DFT (r2SCAN) gives V_O with NH added near the interface of o-HfO2(100) on a-SiO2 (in orthorhombic HfO2, 0.3 Å from interface 1) (remark: one site in one model; a metastable level in HSE06; the same calculation in HSE06 missed its lab check) a (+1/0) charge transition level above the VBM of orthorhombic HfO2 of 0.47 eV.